Computed values

Compound	Space group	Case	Method	Remark	Substitution energy [eV]
Sr2PdCu4Sb3	C222	Ga substituting for Sb (4-fold site), 1 in 9	PBEsol	-	0.55
trigonal F6NbRb2	#164	Cl_F center, 1 in 18	r2SCAN+rVV10	-	2.28
beta1-AlCu3	#225	Mg_Cu center (next to 4 Al and 4 Cu), 1 in 24	r2SCAN+rVV10	-	0.76
tetragonal NbNiSi	#129	Ga_Si center, 1 in 8	PET-OMAD-S (machine-learned potential)	-	1.22
triclinic C6Ta3Ti2V	#2	Mo_Ta center (site 2 of 2), 1 in 6	r²SCAN	-	1.49
tetragonal ordered Sr0.5Ca1.5Zn	#99	Al_Zn center (next to 4 Ca and 4 Sr), 1 in 8	r²SCAN	-	0.11
tetragonal Ir2Si2U	#139	Hf_U center, 1 in 6	LDA	doubtful: it includes the strain energy of another functional's geometry	-0.72
1T-titanium disulfide	-	Sn_Ti center, 1 in 9	r2SCAN+D3(BJ)	-	3.69
tetragonal Pd2Y3Zn	#123	Li_Pd center, 1 in 8	r2SCAN+rVV10	-	1.81
trigonal F6Na2Ru	#162	Cd_Na center, 1 in 6	r²SCAN	doubtful: the reference from which the result counts may be unsound	1.46
trigonal CdHg3S6Zn2	#156	Au_Zn center (site 2 of 2), 1 in 6	PET-OMAD-S (machine-learned potential)	-	2.23
hexagonal Sc5Si3	#193	Y_Sc center (15-fold site), 1 in 30	r²SCAN	-	0.17
tetragonal La2NbO5	#87	Ta_Nb center, 1 in 4	PBEsol	-	-0.44
rhombohedral CrMg2Mn3S8	#166	As_S center (next to 1 Mg and 3 Mn), 1 in 16	SevenNet-l3i5 (machine-learned potential)	-	1.52
monoclinic Y2GeO5 (yttrium oxyorthogermanate)	#15	P_Ge center, 1 in 4	PBEsol	-	-0.01
monoclinic C6Hf5Sc	#12	Nb_Hf center (site 1 of 3), 1 in 20	HSE06	doubtful: it includes the strain energy of another functional's geometry	-0.17
monoclinic SSeZr	#6	Ta_Zr center (next to 4 S and 2 Se), 1 in 8	rVV10	-	2.04
Hf2ZrC2	R-3m	Nb substituting for Zr, 1 in 7	r2SCAN+SOC	doubtful: it includes the strain energy of another functional's geometry	0.44
RuO2	Pa-3	P substituting for Ru, 1 in 8	HSE06	-	-1.12
tetragonal AlPt3	#127	Rh_Pt center (site 3 of 3), 1 in 24	r2SCAN+SOC	doubtful: it includes the strain energy of another functional's geometry	0.16
monoclinic B2BaMgO5	#5	La_Ba center, 1 in 6	SG4	-	1.46
tetragonal CrPPdPt4	#123	Ni_Pt center, 1 in 16	r²SCAN	-	0.21
monoclinic ordered Sr0.75Ca0.25HfO3	#6	Lu_Hf center (site 2 of 2), 1 in 8	HSE06	doubtful: it includes the strain energy of another functional's geometry	4.09
tetragonal GaMg6Zn	#139	Li_Ga center, 1 in 5	optB88-vdW	doubtful: it includes the strain energy of another functional's geometry	-0.10